First-principles data

unsupported 6-cation-layer HfO$_2$ (110) slab cleaved from the tetragonal P42/nmc phase, Miller indices referred to a 3.6 × 3.6 × 5.2 Å cell, 2 HCl adsorbed per 26 Å² surface cell on each side by HSE06 on r²SCAN+rVV10 geometries (remark: not checked against measurements; it may have no barrier to the lower form; the bare film was held to its symmetry; sensitive to the arrangement of H; only metastable) -> change in ionisation energy from the bare film (from the bulk band edge, mean of both faces) 0.63 eV
gas-phase dissociative ionization e⁻ + BCl2(dmp) → BCl(dmp) + Cl⁺ + 2 e⁻, dmp: 3-dimethylaminopropyl by PBE0-D3(BJ)//ωB97X-D3(BJ) (remark: not checked against measurements) -> thermochemical threshold energy at 0 K 17.93 eV
interstitial H in amorphous In-Ga oxide (In:Ga = 2:1) by DFT-r2SCAN (remark: a learned potential made the glass; not checked against measurements; in r2SCAN it would probably ionise first at some sites) -> standard deviation over sites of the lowest single-hop barrier (charge -1, H moves among the metals) 0.32 eV
non-crystalline HfO$_2$ layer over a non-crystalline InGaZn$_4$O$_7$ underlayer, O atom (bonded to 4 Hf at 2.01 to 2.80 Å; 2.6 Å into the amorphous HfO2 from the interface) in a stack by r²SCAN ΔSCF on HSE06 geometries (remark: atoms' shifts narrowly missed their lab check; one small model of the interface; includes this model's interface dipole) -> core-level O 1s binding-energy shift (relative to the mean line inside the amorphous InGaZn4O7) -0.82 eV
bare W(110), methoxo(methyl)bis(methylcyclopentadienyl)hafnium adsorbed on a full inhibitor layer of bis(dimethylamino)dimethylsilane (bound by SiMe2(NMe2)2 → SiC4H12N* + C2H6N*; 1.3 per nm²), less one molecule per cell,, 1.48 nm² cell by rev-vdW-DF2//r²SCAN+rVV10 (remark: not checked against measurements) -> molecular adsorption energy (negative if bound) -1.49 eV
interstitial nitrogen at an asymmetric 70° grain boundary in hexagonal close-packed ruthenium, boundary planes (10 $\bar{6}$ $\bar{4}$ 1)/(8 $\bar{6}$ $\bar{2}$ $\bar{9}$), position 118 in the MLIP stability order of 130 sites (most stable = 1), coverage of 0.99 solute atoms per nm² by PBEsol + Landauer transport (remark: the same calculation in r2SCAN missed its lab check on pure metals' clean boundaries) -> specific resistance added to the clean boundary's 0.072 fΩ m², specific resistance 0.834 fΩ m², mean electron reflection probability (incident from the (10 -6 -4 1) grain) 53.9 %, mean electron reflection probability (incident from the (8 -6 -2 -9) grain) 59.5 %, Landauer conductance per area 0.6798 ×10¹⁵ S/m²
fcc Cu(111) with an O coverage of 7.9 atoms/nm², randomly deposited and annealed, arithmetic mean, n = 2 samples, simulation cell 89 Å² in area by r²SCAN + Boltzmann transport (remark: this method missed its lab check) -> diffuseness 1 - p of electron scattering (share of drift momentum lost, 0 if specular) 0.743, added resistivity times thickness per surface of a thick film 8.66 μΩ cm nm
Al/Ta co-substituted rutile TiO$_2$ (1 Al and 1 Ta per 8 f.u., each replacing one Ti), energetically most favorable arrangement found, (110) epilayer strained to match IrO$_2$, Cm space group, axes of the rutile parent cell with a ≤ b, single-domain fixed-cell response at 0 K by DFT (LDA) (remark: the same calculation in r2SCAN+rVV10 missed its lab check; for one orientation of the dopants; seems to include a switch that may be irreversible; the cell is polar, so this may be a frozen ferroelectric's response; r2SCAN+rVV10 missed a lab check of how strain shifts anatase's soft mode; undoped rutile TiO2 comes out much too soft) -> polarization induced by 1 MV/cm (normal to the film, in the softer sense) 24.22 μC/cm², energy density stored at 1 MV/cm (normal to the film, in the softer sense) 7.54 J/cm³
dissociative electron attachment to gas-phase InCl$_3$(CO) producing InCl$_3$⁻ and CO by PBE0-D3(BJ)//ωB97X-D3(BJ) (remark: not checked against measurements) -> thermochemical threshold energy at 0 K -2.09 eV
vacancy-compensated Dy-doped Hf$_{0.5}$Zr$_{0.5}$O$_2$ (monoclinic, P21/c) with 6.25% Dy on cation sites and 1.56% vacancies on O sites, fully relaxed Hf$_{15}$Zr$_{15}$Dy$_2$O$_{63}$ supercell, one special quasi-random structure by HSE06 on r²SCAN+rVV10 geometries (remark: not checked against measurements; 4f levels left out) -> calculated band gap (counting any defect levels) 5.26 eV
aqueous-phase rupture of the Si–O linkage by H2O, facilitated by H$_3$PO$_4$, in titanium silicate modeled as the cluster Si(OH)$_3$-OTi(OH)$_3$, explicit solvation by 3 further H2O, 1 mol dm⁻³ etchant, by an associative mechanism by ωB97M-V/SMD//B3LYP-D4 (remark: this method missed its lab check; the metal has fewer neighbors than in many solids, so may react far more easily than its film; the metal may hold too few waters; forms with a further bridge, which can be much lower, were left out) -> gas-phase electronic part of the Gibbs energy barrier at 25 °C -57.9 kJ/mol, continuum solvation part of the Gibbs energy barrier at 25 °C 61.2 kJ/mol, zero-point part of the Gibbs energy barrier at 25 °C 15.5 kJ/mol, thermal enthalpy part of the Gibbs energy barrier at 25 °C -8.9 kJ/mol, entropic (-TΔS) part of the Gibbs energy barrier at 25 °C 76.5 kJ/mol
aqueous oxidation of the Si-H bond of Si(BH3⁻)(SiH3)(OH)-H (a cluster model of silicon with boron) by HO2⁻, 3 additional explicit water molecules, 1 M etchant, stepwise oxidation by ωB97M-V/C-PCM//B3LYP-D4 (remark: this method missed its lab check; continuum solvation is poor at so high a charge) -> Gibbs energy barrier at 25 °C (largest rise from the reactants or any minimum reached first) 87.6 kJ/mol, log10 of the Eyring rate per bond in s⁻¹ (25 °C, 1 mol/L of etchant) -2.6
Si$_3$N$_4$ (amorphous, surface NH$_2$: 4.3 nm⁻², surface NH: 4.3 nm⁻²), etch step (*N)2SiF2 + H2O(g) → (*N)SiF2(OH) + *NH (H2O breaking the Si-N back bond; once the site has reacted with 1 HF; the site also has a dative bond to *NH), at the Si that starts bonded to F at 1.64, F at 1.68, N at 1.86, N at 1.96 and N at 1.97 Å, whose 1.96 Å bond breaks, 1.16 nm² cell by HSE06-D3(BJ)//r²SCAN+rVV10 (remark: r2SCAN+rVV10 missed its lab check on barriers; a barrierless path may exist; a higher saddle may lie on the way; its edge-sharing tetrahedra may be unusually reactive; one patch of a glass that a learned potential made; one site of one small amorphous model; the saddle covers only a later part of the step; the surface is metastable, as it has a lower form) -> activation barrier (from the adsorbed state) 1.21 eV, transition-state energy (relative to the separated reactants) 0.52 eV
zinc-blende-type Al$_{0.75}$Sc$_{0.25}$N alloyed with Hf, with cation-site fractions of 12.5% Hf and 4.17% compensating vacancies, fully relaxed Al$_{28}$Sc$_{12}$Hf$_6$N$_{48}$ supercell, one special quasi-random structure by DFT (LDA) (remark: not checked against measurements) -> energy relative to the wurtzite phase 160.6 meV per formula unit
InF3(01-12), ligand transfer F* + AlCl(CH3)2 → Cl* + AlF(CH3)2, which hands Cl to a top In atom (originally bonded to 6 F), 1.17 nm² cell by HSE06-D3(BJ)//r²SCAN+rVV10 (remark: not checked against measurements; other bonds change too) -> reaction energy (from the separated reactants to the separated products) -0.27 eV, reaction energy (from the separated reactants to the adsorbed products, before desorption) -2.86 eV, desorption energy of the gaseous product 2.59 eV
HCO/ε-TaN(10$\bar{1}$1) (N-terminated surface) by r²SCAN+rVV10//rev-vdW-DF2 (remark: the same calculation in rev-vdW-DF2 missed its lab check) -> formation energy (against CH4(g), H2O(g) and H2(g)) -0.67 eV
gas-phase reaction SbH2(SiH3) → SbH + SiH4 by ωB97M(2)//PBE0-D3(BJ) (remark: not checked against measurements) -> reaction enthalpy at 298 K 120.4 kJ/mol
amorphous Ta$_2$O$_5$ with 4.7 OH/nm², reaction O-H* + HfCp2Cl2 → O-Hf(C5H5)Cl2* + CpH (HfCp2Cl2 = dichlorobis(cyclopentadienyl)hafnium), cell footprint 1.27 nm², gas pressure set to 10 Pa by transition-state theory on optB88-vdW//r²SCAN+rVV10 (remark: r2SCAN+rVV10 missed its lab check on sticking probabilities; one patch of a glass that a learned potential made; the slab has a lower form; with estimated vibrations) -> log10 of the net rate per site in s⁻¹, ignoring competing reactions (150 °C) 0.1, log10 of the net rate per site in s⁻¹, ignoring competing reactions (250 °C) 2.0, log10 of the net rate per site in s⁻¹, ignoring competing reactions (350 °C) 1.5, log10 of the net rate per site in s⁻¹, ignoring competing reactions (450 °C) 1.0
ZnO, zirconium at the zinc position, defects of charge +2 at 1×10²⁰ cm⁻³, no scattering by free electrons or holes, mean over crystal directions by r²SCAN + T-matrix and Boltzmann transport (remark: this method missed its lab check on dopants that give free carriers; the defect's scattering is probably a little low; the change in the bonds probably reaches beyond the atoms calculated) -> lattice thermal conductivity at 300 K (free paths limited by boundaries to 20 nm) 9.13 W/(m K), lattice thermal conductivity at 300 K (free paths limited by boundaries to 100 nm) 16.0 W/(m K), lattice thermal conductivity at 300 K (free paths limited by boundaries to 1000 nm) 23.1 W/(m K)
gas-phase reaction CH3CHNH → CH3CHN + H by ωB97M(2)//PBE0-D3(BJ) -> reaction enthalpy at 298 K 377.2 kJ/mol
Na + Cr system (two neutral atoms in free space), lowest state found, referenced to the free atoms by scalar-relativistic MP2 (remark: not checked against measurements) -> interaction energy (1.6 Å apart) 5.166 eV, interaction energy (1.8 Å apart) 2.509 eV
V_O–2H complex near the interface of a-Al$_2$O$_3$ on a-SiO$_2$, depth in a-Al$_2$O$_3$ = 2.1 Å, relative to interface 1 by DFT-HSE06 (remark: one site in one model) -> net spin moment (charge state +2) 0.00 μB
PbSe (space group No. 225), γ-line for a rigid shift of 1/2[1$\bar{1}$0] on the (111) plane by PBEsol on r²SCAN geometries (remark: not checked against measurements; the crystal is soft or unstable, so it depends on the cell's height) -> unstable stacking fault energy (also relaxed sideways) 331 mJ/m²
amorphous In-Ga-Zn oxide (In:Ga:Zn = 5:1:6), Ga atom (bonded to 5 O; 3.66 Å from the defect) at an O vacancy holding one H (charge -1; as H on metal; the missing O was bonded to 1 In and 3 Zn; nearest metals Zn at 1.6 Å, Zn at 1.8 Å, In at 2.0 Å, Zn at 2.2 Å and Zn at 3.1 Å) by HSE06 on r²SCAN geometries (remark: such values missed their lab check; a learned potential made the glass; it may ionize in a larger cell; metals trap two of the electrons, and in HSE06 such forms are almost never as stable as charge +1) -> quadrupole coupling C_Q of ⁷¹Ga -22.9 MHz
bare Si(100) slab with p(2×2) dimer buckling, Xe atom (no bond to the surface) of reacted XeF2 (split into Xe (with no bond to the surface) and 2 × F (on Si)), surface concentration Γ = 0.85 nm⁻² by r²SCAN ΔSCF on r²SCAN+rVV10 geometries (remark: its lab check passed, but had no case like this; other products may be lower) -> core-level Xe 3d5/2 binding energy (from the vacuum level of the adsorbate-free surface, calibrated to one measured line) 675.37 eV
Ni + Re system (two neutral atoms in free space), lowest state found, head-on (180° c.m. scattering), c.m. energies by scalar-relativistic MP2 (remark: not checked against measurements; lacks spin-orbit coupling, which matters here; less sure, as one determinant describes the pair poorly; far from CCSD(T), as second order isn't enough) -> distance of closest approach (at 1 eV) 1.749 Å, distance of closest approach (at 3 eV) 1.637 Å
gas-phase dissociation Y(tBu)Cl2⁻ → YCl2⁻ + tBu by ωB97M-V//ωB97X-D3(BJ) (remark: not checked against measurements) -> dissociation energy at 0 K 1.97 eV
amorphous oxide with a metal composition of In:Ga:Zn = 4:2:3, In atom (neighbours O at 2.06, 2.16, 2.20, 2.22 and 2.34 Å; nearest metal Ga at 2.97 Å; 2.31 Å from the defect) at an O vacancy (charge +1; the missing O was bonded to 2 In and 2 Zn; nearest metals In at 1.9 Å, Zn at 2.2 Å, In at 2.3 Å, Zn at 2.6 Å and In at 3.4 Å) by HSE06 on r²SCAN geometries (remark: a learned potential made the glass; this form is never the stable one in HSE06) -> net s spin on the atom (in its PAW sphere) 0.043 electrons, net p spin on the atom (in its PAW sphere) 0.038 electrons, net d spin on the atom (in its PAW sphere) 0.009 electrons
an O vacancy with added 2 H near the interface of amorphous Al2O3 on amorphous In3GaZn2O8, 2.6 Å into the amorphous In3GaZn2O8 from interface 1 by DFT-HSE06 (remark: one site in one model; the passivant doesn't stay bonded at the defect; the defect moves or rebonds away from this site) -> net spin moment (charge state +4) 0.00 μB
the gas-phase dissociation MoCp(allyl)(CO)⁺ → Mo(allyl)(CO)⁺ + Cp by ωB97M-V//ωB97X-D3(BJ) (remark: not checked against measurements; a ground state's spin is unsure) -> dissociation energy at 0 K 4.68 eV
amorphous In-Zn oxide (In:Zn = 1:5), O atom (bonded to 1 In and 3 Zn; 3.33 Å from the defect) at an O vacancy (charge 0; the missing O was bonded to 4 Zn; nearest metals Zn at 1.4 Å, Zn at 1.7 Å, Zn at 2.1 Å, Zn at 2.5 Å and Zn at 3.6 Å) by HSE06 on r²SCAN geometries (remark: such values missed their lab check; a learned potential made the glass) -> quadrupole coupling C_Q of ¹⁷O 1.94 MHz
gaseous Nb(NH2)2, name: diamidoniobium by B2GP-PLYP-D3(BJ)//ωB97X-D3(BJ) (remark: not checked against measurements) -> vertical ionization energy 6.74 eV, adiabatic ionization energy 6.28 eV